Crystal & Symmetry & System & Theory & Remark & Result \\
\hline
reaction Ru(CH2CHCH2)2(cod)* → Ru(cyclo[CCH2CH2CHCHCH2CH2CH])(CH2CHCH2)2* + H* on Ru(0001) precovered with 7.5 O per nm² & - & 1.59 nm² cell, cod: 1,5-cyclooctadiene & RPBE//rev-vdW-DF2 & the barrier may be too high, as the path starts above the reactants' lowest state & ΔE$_{a}$,app (covered − clean), with gas-phase reference states 0.58 eV \\
TS-4 in the aqueous HF$_{2}$⁻ etching of Ta$_{2}$O$_{5}$, modelled as Ta-O bond cleavage in the TaO(OH)$_{2}$-OTaO(OH)$_{2}$ cluster & - & 4 further explicit waters, etchant at 1 mol/L, a path on which the metal first binds the new group; at this point: Ta-O breaks & B3LYP-D4/C-PCM & - & interatomic distance r(Ta-O) for the bond to the departing group 3.217 angstrom; magnitude of the unstable-mode frequency 45 1/cm \\
N dangling bond (backed by two Si) near the interface of Si3N4 on GaN(1-100) & - & at a depth of 3.4 Å in amorphous Si$_{3}$N$_{4}$ from interface 2 & HISS & one site in one model; shallow levels aren't counted & stable charge state at the VBM of GaN 1 e; stable defect charge state at E$_{F}$ = E$_{C}$ of GaN -1 e \\
WO3 & P21/c & Re on W's site & DD-RSH-CAM & not converged with the cell's size; a lower state may be missing & luminescence band width at 300 K for capture of a hole by the defect with charge 0 0.77 eV \\